DFT results

Formula	Symmetry	System	Theory	Energy of substitution [eV]
InGaN2	Cm	O substituting for N (site 8 of 8), 1 in 16	MACE-MPA-0 (machine-learned potential)	-2.23
TiTa$_{2}$Nb$_{5}$	I4/mmm	vanadium on the titanium site, 1 out of 4	r²SCAN	0.06